formula & case & theory & remark & effective correlation energy U [eV] \\
\hline
single O$_2$ molecule in an interstitial position in amorphous InGaZnO$_4$ & at the edge of a void, settling at charge 0 as a triplet O$_2$ molecule attached by a 2.62 Å O–In bond, the remaining O having zero metal coordination & HSE06 (relaxed in HSE06) & a learned potential made the glass; not checked against measurements, and a related check on crystals missed; one site in one model; includes a lasting rearrangement of the glass & -0.11 \\